- MnP-type PdSi in Pnma: PBE mean density of states in a window of roughly ±0.4 eV centred on EF 0.258 states/eV per atom